| compound | case | functional | remark | result |
|---|---|---|---|---|
| α-quartz SiO₂ | defect pair of an oxygen self-interstitial and an oxygen self-interstitial, charge 0, spin 1, about C1 symmetry, nucleus: O with 2 Si at 1.61 to 1.62 Å, 2.41 Å from the atom with the most spin | PBEsol on HSE06 geometries | - | ¹⁷O isotropic hyperfine coupling constant -3.50 MHz; anisotropic ¹⁷O hyperfine coupling constant b (A∥ = a + 2b) -1.58 MHz; ¹⁷O nuclear quadrupole coupling e²Qq/h -5.66 MHz; spin density integrated over the atom's Voronoi cell 0.019 electrons |
| N₂* dissociation to 2 N* on Rh(211) | - | r2SCAN+rVV10//rev-vdW-DF2 | the same calculation in rev-vdW-DF2 missed its lab check; the slab's lower magnetic state isn't used | forward activation barrier from the adsorbed reactant 1.13 eV; apparent activation barrier, referenced to the gas-phase reactant 0.19 eV |
| O vacancy with added NH near the interface of amorphous Al₂O₃ on amorphous InGaZnO₄ | d_int = 2.0 Å (in a-Al₂O₃, from interface #1) | HSE06 | one site in one model; this method missed its lab check | isotropic N-14 hyperfine coupling constant of the atom with the largest spin density, charge state +3 31.7 MHz |
| CF₃O⁻ formation by electron attachment to gas-phase CF₃OO with loss of a neutral oxygen atom | parent molecule: trifluoromethylperoxyl radical | ωB97M-V//ωB97X-D3(BJ) | not checked against measurements | 0 K thermochemical threshold energy -1.80 eV |
| amorphous Ta₂O₅ surface with an OH density of 4.7 nm⁻² | reaction O-H* + RuCpEt(CO)2 → O-Ru(C5H5)(CO)2* + C2H6 (RuCpEt(CO)2 = dicarbonyl(cyclopentadienyl)(ethyl)ruthenium), 1.27 nm² surface unit cell | rev-vdW-DF2//r2SCAN+rVV10 | not checked against measurements; one patch of a glass that a learned potential made; the slab has a lower form | ΔE_rxn (separated reactants → adsorbed products) -1.32 eV; ΔE_rxn (separated reactants → separated products) -1.11 eV; E(separated products) − E(separated reactants), with the surface annealed -1.23 eV; byproduct desorption energy, E_des 0.21 eV |
| 2×1 reconstruction of the Si₀.₅Ge₀.₅ (100) surface terminated with one hydrogen per dimerized atom | reaction Si-H* + SiHCl3 → Si-Cl* + SiH2Cl2, 1.22 nm² surface unit cell | rev-vdW-DF2//r2SCAN+rVV10 | not checked against measurements; one random arrangement of the alloy | ΔE_rxn (separated reactants → adsorbed products) -0.28 eV; ΔE_rxn (separated reactants → separated products) -0.04 eV; byproduct desorption energy, E_des 0.24 eV |
| amorphous InGaZnO₄ (a-InGaZnO₄) | Zn atom (bonded to 4 O; 3.07 Å from the defect) at an O vacancy holding one H (charge -1; as H on metal; the missing O was bonded to 2 In and 2 Zn; nearest metals Zn at 1.6 Å, Zn at 2.2 Å, In at 2.3 Å, In at 2.6 Å and Zn at 3.1 Å) | r2SCAN | such values missed their lab check; a learned potential made the glass; it may ionize in a larger cell; metals trap two of the electrons, and in HSE06 such forms are almost never as stable as charge +1; includes a lasting rearrangement of the glass | C_Q(⁶⁷Zn) 24.5 MHz; EFG tensor asymmetry 0.37 |
| amorphous SiBCN with 8 at.% H (Si₂₈B₂₄N₅₄C₈H₁₀ model) | reaction B-C + NH3 → B-NH2 + H-C of one molecule with one B-C bond, at one 1.55 Å bond picked as typical, with the attacked B bonded to 2 N and 1 C, and the leaving C to 2 B and 2 Si at angles of 99°, 111° and 118° to the bond, in the product | r2SCAN+rVV10 | the glass is a bond-switching model | Bader charge on the attacked B atom 2.27 e; atoms-in-molecules (AIM) net charge of the leaving carbon -2.10 e; AIM charge on the nitrogen atom from the reactant molecule -1.64 e; net atomic charge of the transferred H from Bader analysis 0.00 e |
| isolated neutral Rb–Cd atom pair | lowest electronic state found, relative to the separated-atom limit | scalar-relativistic LDA | not checked against measurements | two-body interaction energy at 0.3 Å separation 10549.6 eV; two-body interaction energy at 0.35 Å separation 7179.6 eV; two-body interaction energy at 0.4 Å separation 5075.7 eV; two-body interaction energy at 0.45 Å separation 3571.1 eV; two-body interaction energy at 0.5 Å separation 2585.0 eV; two-body interaction energy at 0.6 Å separation 1469.9 eV |
| wurtzite GaN alloyed with Zn and Hf at 12.5% and 12.5% of the cation sites, respectively | stress-free, Ga₃₆Zn₆Hf₆N₄₈ SQS supercell, one configuration | HSE06 | the same calculation in r2SCAN+rVV10 missed its lab check | electronic dielectric constant in the basal plane 5.39; ε∞ (E ∥ c) 5.60 |
| the reaction H2* + O* → OH* + H* on Si-terminated tetragonal WSi2(112) | - | harmonic transition-state theory on RPBE//rev-vdW-DF2 | the surface itself rearranges | log10(kf/s⁻¹) at 200 °C, per site at unit coverages 0.9; log10(kf/s⁻¹) at 300 °C, per site at unit coverages 2.3; log10(kf/s⁻¹) at 400 °C, per site at unit coverages 3.3; common logarithm of the rate constant of the back reaction in s⁻¹ per site, at 300 °C and unit coverages -3.8 |
| gaseous AlH2Ph | name: dihydrido(phenyl)aluminium | B2GP-PLYP-D3(BJ)//ωB97X-D3(BJ) | not checked against measurements | IE_v 9.28 eV; adiabatic ionisation potential (AIP) 8.97 eV; EA_v 0.12 eV; AEA 0.35 eV; vertical detachment energy (VDE) of the anion 0.97 eV |
| Se vacancy with added H near the interface of amorphous HfO2 on monolayer WSe2 | interface 1, 1.6 Å deep in the monolayer WSe₂ | HISS | one site in one model; the passivant doesn't stay bonded at the defect; its depth differs with its charge; not checked against measurements | binding energy (positive if bound) relative to a free H atom (Fermi level at the VBM of monolayer WSe2) 3.29 eV |
| gas-phase reaction ZnEt2 + H2S → ZnEt(SH) + C2H6 | - | ωB97M(2)//PBE0-D3(BJ) | not checked against measurements | enthalpy of reaction at 298 K -122.4 kJ/mol |
| cation-codoped polar orthorhombic ZrO₂ containing Y (3.12% of cation sites) and Ta (3.12% of cation sites) | unstressed, one Zr₃₀YTaO₆₄ special quasi-random structure, single-domain, long axis labelled 1, positive 3 along the polarization relative to the fluorite parent phase | r2SCAN+rVV10 | not checked against measurements | elastic stiffness constant C44 87 GPa; elastic stiffness constant C55 88 GPa; elastic stiffness constant C66 125 GPa |
| Rh interstitial in a-HfO₂ | charge 0 e, most stable site in each amorphous cell, cell-averaged | r2SCAN | this method missed its lab check; a learned potential made the glass | separation of the rhodium atom from its closest neighbor 2.15 angstrom |